Calculated properties

formula & system & theory & remark & energy of the dissociated state (two OH groups) relative to the molecular state [eV] \\
\hline
single water molecule incorporated molecularly or as two hydroxyl groups in amorphous indium gallium zinc oxide (In:Ga:Zn = 3:2:1) & at a site beside a void where it rests at charge 0 as two hydroxyls, with O bonded to In at 2.19 Å, In at 2.27 Å, In at 2.38 Å, and O bonded to Ga at 1.96 Å, Ga at 2.02 Å & HISS & a learned potential made the glass; not checked against measurements, and a related check on crystals missed; one site in one model & -0.06 \\
single water molecule incorporated molecularly or as two hydroxyl groups in amorphous indium gallium zinc oxide (In:Ga:Zn = 1:2:1) & at a site beside a void where it rests at charge 0 as two hydroxyls, with O bonded to Ga at 2.06 Å, In at 2.19 Å, In at 2.39 Å, and O bonded to Ga at 1.90 Å, Zn at 2.20 Å, Zn at 2.32 Å & DD-PBE0 & a learned potential made the glass; not checked against measurements, and a related check on crystals missed; one site in one model; includes a lasting rearrangement of the glass & -0.91 \\
single H2O inserted as an intact molecule or an OH pair into a low-density (4.75 g/cm³) a-InGaZnO$_{4}$ model & at a site beside a void where it rests at charge 0 as two hydroxyls, with O bonded to Zn at 2.08 Å, In at 2.22 Å, Zn at 2.23 Å, and O bonded to Zn at 2.01 Å, In at 2.36 Å, In at 2.37 Å & r2SCAN & a learned potential made the glass; not checked against measurements, and a related check on crystals missed; one site in one model & -0.55 \\
single water molecule incorporated molecularly or as two hydroxyl groups in amorphous indium gallium zinc oxide (In:Ga:Zn = 2:1:3) & at a site beside a void where it rests at charge 0 as two hydroxyls, with O bonded to Zn at 2.03 Å, Zn at 2.23 Å, In at 2.27 Å, and O bonded to Ga at 1.89 Å, Zn at 1.99 Å, Zn at 2.20 Å & r2SCAN & a learned potential made the glass; not checked against measurements, and a related check on crystals missed; one site in one model; includes a lasting rearrangement of the glass & -1.52 \\
single water molecule incorporated molecularly or as two hydroxyl groups in amorphous indium gallium zinc oxide (In:Ga:Zn = 2:3:1) & at a site beside a void where it rests at charge 0 as two hydroxyls, with O bonded to Ga at 2.03 Å, In at 2.29 Å, In at 2.57 Å, and O bonded to Zn at 2.08 Å, In at 2.16 Å, Ga at 2.28 Å & HISS & a learned potential made the glass; not checked against measurements, and a related check on crystals missed; one site in one model & -0.50 \\
single water molecule incorporated molecularly or as two hydroxyl groups in amorphous indium gallium zinc oxide (In:Ga:Zn = 1:1:2) & at a site beside a void where it rests at charge 0 as two hydroxyls, with O bonded to Ga at 1.87 Å, Zn at 2.03 Å, and O bonded to Zn at 2.04 Å, Zn at 2.19 Å, In at 2.19 Å & HISS & a learned potential made the glass; not checked against measurements, and a related check on crystals missed; one site in one model; includes a lasting rearrangement of the glass & -0.49 \\
one added water molecule (whole or as two hydroxyls) in amorphous In2O3 & at a site beside a void where it rests at charge 0 as two hydroxyls, with O bonded to In at 2.16 Å, In at 2.29 Å, In at 2.31 Å, and O bonded to In at 2.12 Å, In at 2.24 Å, In at 2.63 Å & HSE06 & a learned potential made the glass; not checked against measurements, and a related check on crystals missed; one site in one model & -0.86 \\
one added water molecule (whole or as two hydroxyls) in amorphous In-Zn oxide (In:Zn = 1:5) & at a site beside a void where it rests at charge 0 as two hydroxyls, with O bonded to Zn at 1.98 Å, Zn at 2.01 Å, In at 2.25 Å, and O bonded to Zn at 1.98 Å, In at 2.24 Å & DD-PBE0 & a learned potential made the glass; not checked against measurements, and a related check on crystals missed; one site in one model & -0.86 \\
one added water molecule (whole or as two hydroxyls) in amorphous In-Ga oxide (In:Ga = 1:1) & at a site beside a void where it rests at charge 0 as two hydroxyls, with O bonded to In at 2.16 Å, In at 2.16 Å, Ga at 2.17 Å, and O bonded to Ga at 2.09 Å, In at 2.18 Å & r2SCAN & a learned potential made the glass; not checked against measurements, and a related check on crystals missed; one site in one model & -0.08 \\
one added water molecule (whole or as two hydroxyls) in amorphous In-Zn oxide (In:Zn = 5:1) & at a site beside a void where it rests at charge 0 as two hydroxyls, with O bonded to In at 2.23 Å, In at 2.32 Å, In at 2.50 Å, and O bonded to In at 2.14 Å, In at 2.31 Å, In at 2.41 Å & DD-PBE0 & a learned potential made the glass; not checked against measurements, and a related check on crystals missed; one site in one model & -0.35 \\
one added water molecule (whole or as two hydroxyls) in amorphous In-Ga oxide (In:Ga = 1:2) & at a site beside a void where it rests at charge 0 as two hydroxyls, with O bonded to Ga at 1.97 Å, In at 2.20 Å, In at 2.64 Å, and O bonded to Ga at 1.90 Å, Ga at 1.97 Å & HSE06 & a learned potential made the glass; not checked against measurements, and a related check on crystals missed; one site in one model & -1.26 \\
single water molecule incorporated molecularly or as two hydroxyl groups in amorphous indium gallium zinc oxide (In:Ga:Zn = 1:3:2) & at a site beside a void where it rests at charge 0 as two hydroxyls, with O bonded to Ga at 1.91 Å, Zn at 2.05 Å, and O bonded to Zn at 2.03 Å, Zn at 2.06 Å, In at 2.17 Å & HSE06 & a learned potential made the glass; not checked against measurements, and a related check on crystals missed; one site in one model; includes a lasting rearrangement of the glass & -1.33 \\
one added water molecule (whole or as two hydroxyls) in amorphous Ga-Zn oxide (Ga:Zn = 2:1) & at a site beside a void where it rests at charge 0 as two hydroxyls, with O bonded to Ga at 1.88 Å, Ga at 1.95 Å, and O bonded to Ga at 1.83 Å & r2SCAN & a learned potential made the glass; not checked against measurements, and a related check on crystals missed; one site in one model; includes a lasting rearrangement of the glass & -0.35 \\
single water molecule incorporated molecularly or as two hydroxyl groups in amorphous indium gallium zinc oxide (In:Ga:Zn = 2:1:1) & at a site beside a void where it rests at charge 0 as two hydroxyls, with O bonded to Ga at 1.86 Å, Zn at 1.95 Å, and O bonded to Ga at 2.03 Å, Zn at 2.05 Å, In at 2.21 Å & HISS & a learned potential made the glass; not checked against measurements, and a related check on crystals missed; one site in one model & -0.66 \\
one added water molecule (whole or as two hydroxyls) in amorphous Ga-Zn oxide (Ga:Zn = 5:1) & at a site beside a void where it rests at charge 0 as two hydroxyls, with O bonded to Ga at 1.91 Å, Zn at 2.08 Å, and O bonded to Ga at 1.95 Å, Zn at 2.08 Å, Ga at 2.09 Å & DD-PBE0 & a learned potential made the glass; not checked against measurements, and a related check on crystals missed; one site in one model & -0.45 \\
one added water molecule (whole or as two hydroxyls) in amorphous In-Zn oxide (In:Zn = 1:1) & at a site beside a void where it rests at charge 0 as two hydroxyls, with O bonded to In at 2.12 Å, Zn at 2.16 Å, Zn at 2.29 Å, and O bonded to Zn at 2.04 Å, In at 2.29 Å, In at 2.33 Å & HSE06 (relaxed in HSE06) & a learned potential made the glass; not checked against measurements, and a related check on crystals missed; one site in one model; includes a lasting rearrangement of the glass & -0.52 \\
one added water molecule (whole or as two hydroxyls) in amorphous In-Zn oxide (In:Zn = 1:2) & at a site beside a void where it rests at charge 0 as two hydroxyls, with O bonded to Zn at 2.02 Å, In at 2.15 Å, In at 2.26 Å, and O bonded to Zn at 2.01 Å, Zn at 2.04 Å, In at 2.16 Å & HSE06 (relaxed in HSE06) & a learned potential made the glass; not checked against measurements, and a related check on crystals missed; one site in one model & -0.67 \\
one added water molecule (whole or as two hydroxyls) in amorphous In-Ga oxide (In:Ga = 3:1) & at a site beside a void where it rests at charge 0 as two hydroxyls, with O bonded to In at 2.17 Å, In at 2.21 Å, In at 2.23 Å, and O bonded to Ga at 1.86 Å, Ga at 2.17 Å & HISS & a learned potential made the glass; not checked against measurements, and a related check on crystals missed; one site in one model & -0.15 \\
single water molecule incorporated molecularly or as two hydroxyl groups in amorphous indium gallium zinc oxide (In:Ga:Zn = 10:1:1) & at a site beside a void where it rests at charge 0 as two hydroxyls, with O bonded to Zn at 2.11 Å, In at 2.16 Å, In at 2.26 Å, and O bonded to Zn at 2.10 Å, In at 2.14 Å, In at 2.39 Å & r2SCAN & a learned potential made the glass; not checked against measurements, and a related check on crystals missed; one site in one model; includes a lasting rearrangement of the glass & -1.04 \\
single water molecule incorporated molecularly or as two hydroxyl groups in amorphous indium gallium zinc oxide (In:Ga:Zn = 5:1:6) & at a site beside a void where it rests at charge 0 as a whole molecule, with O bonded to Zn at 2.05 Å, Zn at 2.29 Å & r2SCAN & a learned potential made the glass; not checked against measurements, and a related check on crystals missed; one site in one model & 0.04 \\